Computed values

- PdPt3Zn7 (Cmcm): DFT (r2SCAN) calculated band-gap energy (incl. SOC) 0.00 eV
- Ni3MnSe8 (R-3m): r²SCAN+rVV10 volume 20 Å³/atom
- TiMnPt14 (P4/mmm): DFT (r2SCAN) smallest platinum–platinum separation d_min 2.74 Å, dNN(Ti–Pt) 2.74 Å, dNN(Mn–Pt) 2.75 Å
- YZrRh (Pmmn): DFT (r2SCAN) absorption cross section per unit volume of a small sphere in water from 400 to 700 nm 16 μm²/μm³, absorption cross section per unit volume of a small sphere in water from 700 to 1350 nm 5.2 μm²/μm³
- YAg2F6 (Immm): DFT (r2SCAN) heat of formation -2.7 eV atom⁻¹
- WO2F2 (Pmc21): r²SCAN+rVV10 dNN(W–O) 1.75 Å, dNN(W–F) 1.85 Å
- SrTaO3 (Pnma): DFT (r2SCAN) unscreened Drude plasma energy 4.93 eV, energy of the lowest plasmon mode 2.25 eV, optical transparency window width ΔE above the plasmon 0.13 eV, −ε′/ε″ (633 nm) 4.4, solar absorptance of an opaque sample 35 %, T_vis of a 10 nm film 90 %
- V12PtGa3 (Pmmm): DFT (r2SCAN) (remark: metallic, and in good metals electrons carry most of the heat) ratio of bulk modulus to shear modulus 2.15, longitudinal wave velocity 5.86 km/s, transverse speed of sound 3.14 km/s, average sound velocity 3.51 km/s, θ_Debye 437 K, κ_min 1.2 W/mK
- BaCeAuSe3 (Cmcm): r²SCAN+rVV10 electric field gradient Vzz at Ba -2.12 ×10²¹ V/m², asymmetry parameter η of the Ba EFG tensor 0.71, abs(CQ) for Ba 12.1 MHz, highest NQR transition frequency for Ba 6.55 MHz
- Sc3SBr4Cl3 (P3m1): hybrid DFT (HSE06) calculated E_gap 3.8 eV
- KCrP2Se5S2 (C2): hybrid DFT (HSE06) calculated E_gap 2.5 eV
- Sr3PtIn (C2/m): DFT (r2SCAN) real part ε1 of the complex permittivity for 633 nm light -4.7, imaginary part of the dielectric function at 633 nm 12
- Co5Rh (Cmmm): DFT (r2SCAN) electric field gradient Vzz at Rh -1.06 ×10²¹ V/m², asymmetry parameter η of the Rh EFG tensor 0.50
- TaNi6Zn (P4/mmm): DFT (r2SCAN) total magnetic moment per atom 0.1 Bohr magnetons per atom
- BaMg3(P2O7)2 (P21/c): DFT (r2SCAN) hole effective mass at 16° from [101] 4.3 mₑ, hole effective mass at 2° from [10−1] 12 mₑ, hole effective mass along the b axis 17 mₑ
- Cs2RbZnF6 (Fm-3m): DFT (r2SCAN) 5p orbital population per Cs atom (occupied states) 5.9, DOS-weighted average of E − EF over occupied Cs 5p states -5.46 eV, 4p orbital population per Rb atom (occupied states) 5.9, DOS-weighted average of E − EF over occupied Rb 4p states -7.82 eV, 3d orbital population per Zn atom (occupied states) 9.7, DOS-weighted average of E − EF over occupied Zn 3d states -4.57 eV